{"formula": "Mg in place of one Si atom 2.6 Å below the Si/Ti-terminated Ti5Si3(0001) surface", "xc": "rev-vdW-DF2", "remark": "run without spin, though it may be magnetic", "Mg height above the topmost atoms of the clean surface [Å]": -2.54, "Mg off-centering distance [Å]": 0.08, "d_min(Mg–Ti) [Å]": 2.68, "d_min(Mg–Si) [Å]": 2.87, "q_Bader(Mg) [e]": 1.29, "maximum relaxation distance of any host atom [Å]": 0.15}